Computed values

uncovered (111) face of iridium, surface Ir atom (bonded to 9 Ir, and to N of the adsorbate; 0.1 Å above the adsorbate-free surface's top heavy atom) beside intact adsorbed pyridine, adsorbed at a surface density of 0.98 × 10¹⁴ per cm² / r²SCAN on r²SCAN+rVV10 geometries / Ir Bader charge (ground state) 0.14 e / final-state Bader charge of Ir, including the core-hole charge -0.02 e